## SrAs(10-10)/Y₂S₃(10-1) junction
r2SCAN+rVV10 results
W_sep: 0.88 J m-2
closest atomic contact across the interface: 2.68 angstrom
interfacial dipole: -0.57 eV

## CuInTe2 (I-42d)
r2SCAN results
remark: a coarse k-mesh leaves it low
dielectric constant ε(∞): 10.6
measured: electronic permittivity 9.3

## a-Sc₂Ti₂O₇/ML MoS₂ insulator-semiconductor interface
r2SCAN with hybrid band edges results
remark: a learned potential made the glass; this method failed its lab check
conduction band offset (Sc₂Ti₂O₇ relative to MoS₂): 1.314 eV
valence band offset (hole barrier): 1.682 eV

## Zn₀.₁₈₇₅Mg₀.₈₁₂₅Se/Cd₀.₀₆₂₅Mg₀.₉₃₇₅Se heterostructure (substrate: InP(001))
HSE06 + spin-orbit coupling results
ΔEc (Cd₀.₀₆₂₅Mg₀.₉₃₇₅Se relative to Zn₀.₁₈₇₅Mg₀.₈₁₂₅Se): 0.021 eV
ΔEv (Zn₀.₁₈₇₅Mg₀.₈₁₂₅Se relative to Cd₀.₀₆₂₅Mg₀.₉₃₇₅Se): 0.082 eV
theoretical band gap of Zn₀.₁₈₇₅Mg₀.₈₁₂₅Se: 3.220 eV
theoretical band gap of Cd₀.₀₆₂₅Mg₀.₉₃₇₅Se: 3.323 eV

## phosphorus replacing silicon at the interface of C54 TiSi₂(010) on Si(001), 1.35×10¹⁴ atoms/cm²
r2SCAN results
remark: a nearly equal site gives another shift; the contact is strongly strained; an idealized interface; this method failed its lab check
relative energy of the substitutional impurity on the Si site in the third atomic layer of C54-TiSi₂, referenced to the main interface site: 0.14 eV
−E_seg for a dopant on the Si site in bulk C54-TiSi₂, with E_seg = E(main interface site) − E(bulk): 0.16 eV

## Li on AlSb(110)
r2SCAN results
interfacial energy: -2.23 J m-2

## Fe(100)/Ru₂B₃(10-12) junction
r2SCAN+rVV10 results
W_sep: 4.35 J m-2
closest atomic contact across the interface: 1.99 angstrom
work function of Fe minus that of Ru₂B₃: -1.13 eV

## Mo segregated on the Ti site at the C49-TiSi₂(010)/Si(001) contact interface, 1.69×10¹⁴ atoms/cm²
r2SCAN results
remark: an idealized interface; this method failed its lab check
Schottky barrier height change for electrons relative to the clean interface: -0.01 eV

## interface between TiN(001) and Al-terminated γ-LiAlO2-structured LiAlO₂(101)
r2SCAN+rVV10 with HSE06 band edges results
n-type Schottky barrier: 1.92 eV

## P4/nmm SnO(001) on F-43m LiAlSi(100)
r2SCAN+rVV10 results
W_sep: 0.55 J m-2
closest atomic contact across the interface: 2.46 angstrom
interfacial dipole: -0.69 eV

## a-Al₀.₈Ge₀.₂O₁.₆/GaN insulator-semiconductor interface
dielectric-dependent PBE0 results
remark: a learned potential made the glass
theoretical dielectric film band gap (Eg): 6.796 eV

## Nb₅N₆(0001)/WSe₂(0001) junction
r2SCAN+rVV10 results
closest atomic contact across the interface: 2.63 angstrom
interfacial dipole: -0.62 eV

## WN–ZnO(0001) interface
r2SCAN results
interfacial energy: -1.28 J m-2

## MoSe₂(0001)/Ca₂V₂O₇(001) junction
r2SCAN+rVV10 with HSE06 band edges results
ΔEv (MoSe₂ relative to Ca₂V₂O₇): 2.45 eV
ΔEc (MoSe₂ relative to Ca₂V₂O₇): -0.66 eV

## MgMoN₂(0001)/ZnGa₂O₄(111) junction
r2SCAN+rVV10 with HSE06 band edges results
ΔEv (MgMoN₂ relative to ZnGa₂O₄): 4.19 eV
ΔEc (MgMoN₂ relative to ZnGa₂O₄): 1.05 eV

## Au(111)/Hf(0001) junction
r2SCAN+rVV10 results
W_sep: 3.78 J m-2
closest atomic contact across the interface: 2.73 angstrom
work function of Au minus that of Hf: 0.75 eV